At the r2SCAN+rVV10 level, Ag2BiGeO5 [P21/c] shows an enthalpy of formation of -1.01 eV per atom.
At the optB86b-vdW level, InAlTe2 [P3m1] shows an enthalpy of formation of -0.26 eV per atom.
At the r2SCAN+U level, beta-CrPO4 shows a net magnetic moment μ of 0.00 μB/atom.
At the DFT (r2SCAN) level, CaCuZnMnSe4 [P3m1] shows a theoretical density of 4.89 g/cm^3, a formation energy with respect to competing phases of 41 meV per atom, an atomisation energy per atom of 3.64 eV per atom and a total density of states (TDOS) at E_F of 0.11 per eV per atom.
According to DFT (PBEsol), V4As3 [Cmcm] has an enthalpy of formation of -0.54 eV per atom.
According to revTPSS, Fe3Al2 [I41/amd] (remark: the magnetic order is undecided) has a maximum on-site magnetic moment of 2.38 Bohr magnetons, a volume magnetization μ_0M of 1.00 T and a modulus of the electron spin polarization P(E_F) of 52 %.
According to r2SCAN+rVV10, Ir2AgZn6Al [R-3m] has a mean atomic volume of 13.9 Å³/atom.
At the the RPA on the bulk modulus (on r2SCAN's orbitals) level, Pd2PtCuHg2 [P3m1] shows a RPA bulk modulus of 161 GPa.
At the r2SCAN+U level, FeSc2TiO5N [P-6m2] shows a theoretical density of 4.21 g/cm^3.
According to RPBE, CaIr2O5 [Pnnm] (compare: mixture) has a V_0 (RPBE) of 12.00 Å³/atom, a formation energy computed using the RPBE functional of -1.143 eV per atom and a maximum atomic moment m_max at the RPBE level of 0.00 Bohr magnetons.
According to DFT (r2SCAN), CdZn4Te5 [I-4m2] has an enthalpy of formation of -0.56 eV per atom.
At the r2SCAN+rVV10 level, Mn2Au3Sb3 [P-1] shows a mean atomic volume of 21.9 Å³/atom.
At the r2SCAN+rVV10 level, ScPtGe2As5 [P1] shows a mean atomic volume of 21.7 Å³/atom.
At the DFT (r2SCAN) level, AlRuO3 [P21/c] shows a mean atomic volume of 9.6 Å³/atom.
At the DFT (r2SCAN) level, NbVMn6 [Pm-3] (nonmagnetic calculation) shows a mean atomic volume of 12.0 Å³/atom.
At the DFT (r2SCAN) level, Be4AlC2HS [P63mc] shows an enthalpy of formation of -0.33 eV per atom.